At the MEAM (force field) level, the (001) surface of MnCo8 (space group I4/mmm) (3.5 Å film) shows an E_surf of 1.86 J m⁻².

According to MEAM (force field), the rhombohedral Co4Cu(10-11) surface (space group R-3m, #166) (d_slab = 8.5 Å) has an E_surf of 2.03 J m⁻².

At the hybrid DFT (HSE06) level, the monoclinic CoSi(010) surface (space group P2_1/c, #14) (d_slab = 8.7 Å) (remark: doubtful: it includes the strain energy of another functional's geometry) shows an E_surf of 2.35 J m⁻².

According to hybrid DFT (HSE06), the tetragonal SrNi2Sb2(100) surface (space group P4/nmm, #129) (d_slab = 6.7 Å) (remark: doubtful: it includes the strain energy of another functional's geometry) has an E_surf of 0.79 J m⁻².

At the DFT (r2SCAN) level, the (11-20) surface of LiCrSe2 (space group R-3m) (3.7 Å film) shows an E_surf of 0.64 J m⁻².

According to DFT (r2SCAN), the monoclinic NiAu2(001) surface (space group C2/m, #12) (d_slab = 20.1 Å) (remark: doubtful: it includes the strain energy of another functional's geometry) has an E_surf of 1.03 J m⁻².

At the DFT (r2SCAN) level, the (001) surface of Cd2SiO4 (space group Fddd) (5.9 Å film) shows an E_surf of 0.93 J m⁻².

According to SevenNet-0 (machine-learned potential), the tetragonal Ba2MgF6(100) surface (space group I4/mmm, #139) (d_slab = 8.0 Å) has an E_surf of 0.44 J m⁻².

At the r2SCAN+D3(BJ)-ATM level, the hexagonal RbCaCO3F(11-20) surface (space group P-6m2, #187) (d_slab = 7.7 Å) shows an E_surf of 0.58 J m⁻².

At the TM level, the (10-10) surface plane of heterogenite-3R (HCoO2) (d_slab = 4.1 Å) (remark: doubtful: it includes the strain energy of another functional's geometry) shows an E_surf of 2.18 J m⁻².

According to HISS, the (110) surface of NaPbIrH6 (space group F-43m) (7.8 Å film) (remark: doubtful: it includes the strain energy of another functional's geometry) has an E_surf of 0.27 J m⁻².

At the HSEsol level, the (11-20) surface of Cd2Hg2STe3 (space group R3m) (4.5 Å film) (remark: doubtful: it includes the strain energy of another functional's geometry) shows an E_surf of 0.17 J m⁻².

According to DFT (r2SCAN), the tetragonal Au3SnSb2(100) surface (space group I4/mmm, #139) (d_slab = 6.0 Å) has an E_surf of 0.62 J m⁻².

According to hybrid DFT (HSE06), the (001) surface of Mg4In4Sn (space group I4/mmm) (8.8 Å film) (remark: doubtful: it includes the strain energy of another functional's geometry) has an E_surf of 0.60 J m⁻².

According to SevenNet-l3i5 (machine-learned potential), the orthorhombic Mn5Ga6(001) surface (space group Immm, #71) (d_slab = 11.8 Å) has an E_surf of 0.86 J m⁻².

At the hybrid DFT (HSE06) level, the orthorhombic Sr2CaAu(110) surface (space group Pnma, #62) (d_slab = 9.4 Å) (remark: doubtful: it includes the strain energy of another functional's geometry) shows an E_surf of 0.47 J m⁻².

At the DFT (r2SCAN) level, the tetragonal Hf4CN(100) surface (space group I4_1md, #109) (d_slab = 11.3 Å) shows an E_surf of 2.42 J m⁻².

Experiment gives Na (bcc, Im-3m) a mean surface energy of 0.273 J/m² (polycrystal, ultrasonic measurement). According to DFT (r2SCAN), the cubic Na(111) surface (space group Im-3m, #229) (d_slab = 19.3 Å) has an E_surf of 0.28 J m⁻².

At the MACE-MPA-0 (machine-learned potential) level, the tetragonal Ta2RuNiSn2(110) surface (space group I-42d, #122) (d_slab = 6.4 Å) shows an E_surf of 1.62 J m⁻².

According to PET-MAD-S 1.6 (machine-learned potential), the orthorhombic CaPd2Sn(100) surface (space group Pmmn, #59) (d_slab = 11.4 Å) has an E_surf of 1.06 J m⁻².

At the DFT (PBEsol) level, the tetragonal MgRh2Al(110) surface (space group P4/mmm, #123) (d_slab = 8.5 Å) shows an E_surf of 2.11 J m⁻².

At the DFT (LDA) level, the hexagonal LaBr3(0001) surface (d_slab = 20.0 Å) (remark: doubtful: it includes the strain energy of another functional's geometry) shows an E_surf of 0.44 J m⁻².

At the hybrid DFT (HSE06) level, the (100) surface of Pt4CuSn (space group C2/m) (4.4 Å film) (remark: doubtful: it includes the strain energy of another functional's geometry) shows an E_surf of 1.40 J m⁻².

At the DFT (PBEsol) level, the hexagonal Y2Pd6Sb3(10-10) surface (space group P-62m, #189) (d_slab = 6.6 Å) shows an E_surf of 1.13 J m⁻².

According to MS-PBEl, the tetragonal CaMgSb(100) surface (space group I4/mmm, #139) (d_slab = 6.6 Å) (remark: doubtful: it includes the strain energy of another functional's geometry) has an E_surf of 0.80 J m⁻².

At the DFT (PBEsol) level, the orthorhombic TiNbNi(010) surface (space group Ima2, #46) (d_slab = 12.1 Å) shows an E_surf of 2.52 J m⁻².

According to MEAM (force field), the trigonal MnFe4Co(11-20) surface (space group P3m1, #156) (d_slab = 4.9 Å) has an E_surf of 2.18 J m⁻².

At the DFT (r2SCAN) level, the tetragonal CaSc2In3(101) surface (space group P4/mmm, #123) (d_slab = 13.6 Å) shows an E_surf of 1.01 J m⁻².

At the DFT (PBEsol) level, the tetragonal Ag5Al4(110) surface (space group I4/mmm, #139) (d_slab = 12.3 Å) shows an E_surf of 1.06 J m⁻².

According to r2SCAN+D3(BJ), the (11-20) surface of Sc4SnBiN2 (space group P-6m2) (5.0 Å film) has an E_surf of 1.54 J m⁻².

In the lab, GaP (zinc-blende, F-43m) shows a surface energy of 1.9 J/m² ((110) face). At the DFT (r2SCAN) level, the tetragonal GaP(001) surface (space group P4_2/mnm, #136) (d_slab = 3.8 Å) shows an E_surf of 0.69 J m⁻².

At the SevenNet-l3i5+D3(BJ) (machine-learned potential) level, the tetragonal BaCuSeF(100) surface (space group P4/nmm, #129) (d_slab = 4.2 Å) shows an E_surf of 0.57 J m⁻².